DFT results

crystal  case  functional  remark  energy of the substitutional Ir above the most stable state of Ir there [eV]
Ir diffusion along the coincidence interface of Rh(111) with Ti-terminated TiN(111)  matched at 16:13 surface cells, rotated by 13.9°, TiN strained by -0.4% and -0.4%  r²SCAN  this method missed its lab check; an idealized interface  0.00